First-principles data

| compound | case | functional | remark | thermodynamic threshold (T = 0 K) [eV] |
|---|---|---|---|---|
| ZnI⁺ + H + 2e⁻ channel in electron ionization of gaseous ZnHI | - | PBE0-D3(BJ)//ωB97X-D3(BJ) | not checked against measurements | 11.44 |
| gas-phase dissociative electron attachment e⁻ + HfCp2(OH)2 → HfCp2(OH) + OH⁻ | - | r2SCAN-D4//ωB97X-D3(BJ) | not checked against measurements | 3.12 |
| gas-phase ion-pair dissociation e⁻ + TaF5(AsH3) → TaF4(AsH3)⁺ + F⁻ + e⁻ | - | ωB97M-V//ωB97X-D3(BJ) | not checked against measurements | 9.49 |
| the gas-phase ion-pair formation e⁻ + SiH2(OH)2 → SiH(OH)2⁺ + H⁻ + e⁻ | - | PBE0-D3(BJ)//ωB97X-D3(BJ) | not checked against measurements | 10.17 |
| gas-phase dissociative electron attachment e⁻ + InH2(OSiMe3) → InH2 + OSiMe3⁻ | - | ωB97M-V//ωB97X-D3(BJ) | not checked against measurements | 1.22 |
| dissociation of an isolated CH3I molecule into CH3 and I⁻ upon capture of a free electron | - | B2GP-PLYP-D3(BJ)//ωB97X-D3(BJ) | not checked against measurements | -0.64 |
| gas-phase dissociative ionization e⁻ + B(NMe2)2 → B(NMe2)⁺ + NMe2 + 2 e⁻ | - | CCSD(T)//ωB97X-D3(BJ) | not checked against measurements | 11.64 |
| gas-phase dissociative ionization e⁻ + CuCp(PF3) → Cu(PF3)⁺ + Cp + 2 e⁻ | - | PBE0-D3(BJ)//ωB97X-D3(BJ) | not checked against measurements | 10.25 |
| gas-phase electron-impact dissociative ionization InHF + e⁻ → H⁺ + InF + 2e⁻ | - | r2SCAN-D4//ωB97X-D3(BJ) | not checked against measurements | 14.45 |
| the gas-phase ion-pair formation e⁻ + Ru(C2Me2)(CO)3 → Ru(CO)3⁻ + MeC≡CMe⁺ + e⁻ | C2Me2: 2-butyne | ωB97M-V//ωB97X-D3(BJ) | not checked against measurements | 9.48 |
| gas-phase dissociative ionization e⁻ + NEt2 → NEt + C2H5⁺ + 2 e⁻ | parent molecule: diethylaminyl radical | CCSD(T)//ωB97X-D3(BJ) | not checked against measurements | 11.21 |
| gas-phase dissociative ionization e⁻ + SnMe(vinyl) → SnMe⁺ + C2H3 + 2 e⁻ | - | B2GP-PLYP-D3(BJ)//ωB97X-D3(BJ) | not checked against measurements | 9.54 |
| gas-phase dissociative ionization e⁻ + 1-C4H8 → CH3CH2CHCH⁺ (rearranged) + H + 2 e⁻ | parent molecule: 1-butene | B2GP-PLYP-D3(BJ)//ωB97X-D3(BJ) | this method's mean absolute error is over its lab check's limit | 11.78 |
| the gas-phase dissociative electron attachment e⁻ + PCl2(SMe) → PCl2⁻ + SMe | - | PBE0-D3(BJ)//ωB97X-D3(BJ) | not checked against measurements | 1.14 |
| formation of the AsH3⁺ fragment ion via e⁻ + B(AsH3) → B + AsH3⁺ + 2e⁻ in the gas phase | - | r2SCAN-D4//ωB97X-D3(BJ) | not checked against measurements | 10.20 |
| dissociative electron attachment to gas-phase OCH2CF3 producing CF3⁻ and HCHO | parent molecule: 2,2,2-trifluoroethoxyl radical | ωB97M-V//ωB97X-D3(BJ) | not checked against measurements | -0.94 |
| gas-phase ion-pair formation e⁻ + NHiPr → iPr⁺ + NH⁻ + e⁻ | parent molecule: isopropylaminyl radical | B2GP-PLYP-D3(BJ)//ωB97X-D3(BJ) | not checked against measurements | 10.31 |
| gas-phase dissociative electron attachment e⁻ + AlMe2(NMe3) → AlMe(NMe3) + CH3⁻ | - | B2GP-PLYP-D3(BJ)//ωB97X-D3(BJ) | not checked against measurements | 2.35 |
| gas-phase DEA reaction SnF2Cl + e⁻ → SnFCl⁻ + F | - | ωB97M-V//ωB97X-D3(BJ) | not checked against measurements | 1.40 |
| dissociation of an isolated TaO(NH2)2 molecule into Ta(NH2)2 and O⁻ upon capture of a free electron | - | CCSD(T)//ωB97X-D3(BJ) | not checked against measurements | 6.86 |
| CClBrI⁺ + I + 2e⁻ channel in electron ionization of gaseous CClBrI2 | - | CCSD(T)//ωB97X-D3(BJ) | - | 9.36 |
| gas-phase electron-impact dissociative ionization SnClI + e⁻ → Cl⁺ + SnI + 2e⁻ | - | CCSD(T)//ωB97X-D3(BJ) | not checked against measurements | 16.68 |
| gas-phase dissociative ionization e⁻ + Li(dmae) → Li⁺ + dmae + 2 e⁻ | dmae: 2-dimethylaminoethoxo | B2GP-PLYP-D3(BJ)//ωB97X-D3(BJ) | not checked against measurements | 9.79 |
| the gas-phase dissociative electron attachment e⁻ + TiBr2 → TiBr + Br⁻ | - | ωB97M-V//ωB97X-D3(BJ) | not checked against measurements | 1.06 |